{"compound": "ZrAl3-type Pd3In", "space_group": "I4/mmm", "system": "+2% uniaxial strain along [001], other dimensions held", "method": "r²SCAN", "lowest optical phonon at the zone centre (negative if imaginary) [cm⁻¹]": 92.64}
{"compound": "SnPbTe2", "space_group": "R3m, no. 160", "system": "[1-100] axis strained uniaxially by +1.2%", "method": "HISS", "lowest optical phonon at the zone centre (negative if imaginary) [cm⁻¹]": 39.52}
{"compound": "wurtzite gallium monoarsenide", "space_group": "P63mc, no. 186", "system": "applied [0001]–[11-20] shear of +4.5%", "method": "GFN1-xTB (tight binding)", "lowest optical phonon at the zone centre (negative if imaginary) [cm⁻¹]": 47.13}
{"compound": "Cd2SnSiBi4", "space_group": "I-42m, no. 121", "method": "LDA", "lowest optical phonon at the zone centre (negative if imaginary) [cm⁻¹]": 19.12}
{"compound": "SrCaSi", "space_group": "P42/mmc", "method": "PET-OMat-S (machine-learned potential)", "lowest optical phonon at the zone centre (negative if imaginary) [cm⁻¹]": 54.99}
{"compound": "AlPtTi", "space_group": "P63/mmc, no. 194", "system": "[11-20] axis strained uniaxially by +2.4%", "method": "r²SCAN", "lowest optical phonon at the zone centre (negative if imaginary) [cm⁻¹]": 86.31}
{"compound": "ordered Ti0.5Hf0.5O2", "space_group": "I41/a, no. 88", "method": "PBEsol+SOC", "lowest optical phonon at the zone centre (negative if imaginary) [cm⁻¹]": 126.2}
{"compound": "Li2Ca2SeTeF2", "space_group": "P4mm, no. 99", "method": "PBEsol", "lowest optical phonon at the zone centre (negative if imaginary) [cm⁻¹]": 84.89, "mean electronic relative permittivity": 4.863, "long-wavelength refractive index (mean over directions)": 2.205, "birefringence (extraordinary less ordinary index)": -0.197}